Calculated properties

Within PBEsol, quasi-harmonic to first order, RbNa2HoBr6 in C2 is found to have a mean linear thermal expansion at 300 K by PBEsol of 38.7 10⁻⁶/K, a mean Grüneisen parameter at 300 K by PBEsol of 0.98 and a thermal pressure coefficient at 300 K by PBEsol of 1.07 MPa/K. orthorhombic TiNiSi in Pnma was studied in PBEsol, quasi-harmonic to first order, where its mean linear thermal expansion at 300 K by PBEsol equals 8.3 10⁻⁶/K, its mean linear thermal expansion from 300 to 1000 K by PBEsol equals 9.4 10⁻⁶/K, its mean Grüneisen parameter at 300 K by PBEsol equals 1.63 and its thermal pressure coefficient at 300 K by PBEsol equals 4.57 MPa/K. Within PBEsol, quasi-harmonic to first order, Ta4W3 in I4/mmm is found to have a mean linear thermal expansion at 300 K by PBEsol of 5.6 10⁻⁶/K, a mean linear thermal expansion from 300 to 1000 K by PBEsol of 6.0 10⁻⁶/K, a mean Grüneisen parameter at 300 K by PBEsol of 1.73 and a thermal pressure coefficient at 300 K by PBEsol of 4.22 MPa/K. Within PBEsol, quasi-harmonic to first order, ReRu in Pmma is found to have a mean linear thermal expansion at 300 K by PBEsol of 5.4 10⁻⁶/K, a mean linear thermal expansion from 300 to 1000 K by PBEsol of 5.8 10⁻⁶/K and a mean Grüneisen parameter at 300 K by PBEsol of 2.09. Hf6Ti7B16 in Imm2 was studied in PBEsol, quasi-harmonic to first order, where its mean linear thermal expansion at 300 K by PBEsol equals 5.7 10⁻⁶/K, its mean linear thermal expansion from 300 to 1000 K by PBEsol equals 7.2 10⁻⁶/K and its mean Grüneisen parameter at 300 K by PBEsol equals 1.32. brannerite-type CdV2O6 was studied in PBEsol, quasi-harmonic to first order, where its mean linear thermal expansion at 300 K by PBEsol equals 14.6 10⁻⁶/K, its mean linear thermal expansion from 300 to 1000 K by PBEsol equals 15.6 10⁻⁶/K, its mean Grüneisen parameter at 300 K by PBEsol equals 1.28 and its thermal pressure coefficient at 300 K by PBEsol equals 3.36 MPa/K. Y6NiI10 in P-1 was studied in PBEsol, quasi-harmonic to first order, where its mean linear thermal expansion at 300 K by PBEsol equals 22.8 10⁻⁶/K, its mean Grüneisen parameter at 300 K by PBEsol equals 0.99 and its thermal pressure coefficient at 300 K by PBEsol equals 1.13 MPa/K. Hf4In3 in P6/mmm was studied in PBEsol, quasi-harmonic to first order, where its mean linear thermal expansion at 300 K by PBEsol equals 9.9 10⁻⁶/K, its mean linear thermal expansion from 300 to 1000 K by PBEsol equals 10.2 10⁻⁶/K, its mean Grüneisen parameter at 300 K by PBEsol equals 1.74, its thermal expansion along a at 300 K by PBEsol equals 9.0 10⁻⁶/K, its thermal expansion along b at 300 K by PBEsol equals 9.0 10⁻⁶/K and its thermal expansion along c at 300 K by PBEsol equals 11.8 10⁻⁶/K. Within PBEsol, quasi-harmonic to first order, Be2TcN3 in P63/mmc is found to have a mean linear thermal expansion at 300 K by PBEsol of 4.4 10⁻⁶/K, a mean linear thermal expansion from 300 to 1000 K by PBEsol of 6.7 10⁻⁶/K, a mean Grüneisen parameter at 300 K by PBEsol of 1.18, a thermal pressure coefficient at 300 K by PBEsol of 3.39 MPa/K, a thermal expansion along a at 300 K by PBEsol of 4.8 10⁻⁶/K and a thermal expansion along b at 300 K by PBEsol of 4.8 10⁻⁶/K. Within PBEsol, quasi-harmonic to first order, CsPaSe3 in Pm-3m is found to have a mean linear thermal expansion at 300 K by PBEsol of 4.3 10⁻⁶/K and a mean linear thermal expansion from 300 to 1000 K by PBEsol of 4.6 10⁻⁶/K. Within PBEsol, quasi-harmonic to first order, NaNb3O6 in Immm is found to have a mean linear thermal expansion at 300 K by PBEsol of 7.3 10⁻⁶/K, a mean linear thermal expansion from 300 to 1000 K by PBEsol of 8.8 10⁻⁶/K, a mean Grüneisen parameter at 300 K by PBEsol of 1.27 and a thermal pressure coefficient at 300 K by PBEsol of 3.47 MPa/K. Within PBEsol, quasi-harmonic to first order, Li4NF in I41/a is found to have a mean linear thermal expansion at 300 K by PBEsol of 16.2 10⁻⁶/K, a mean linear thermal expansion from 300 to 1000 K by PBEsol of 20.9 10⁻⁶/K, a mean Grüneisen parameter at 300 K by PBEsol of 0.80 and a thermal pressure coefficient at 300 K by PBEsol of 2.58 MPa/K. Within PBEsol, quasi-harmonic to first order, K3Ni6Ge2P4 in Cm is found to have a mean linear thermal expansion at 300 K by PBEsol of 17.3 10⁻⁶/K, a mean linear thermal expansion from 300 to 1000 K by PBEsol of 18.0 10⁻⁶/K and a mean Grüneisen parameter at 300 K by PBEsol of 0.92.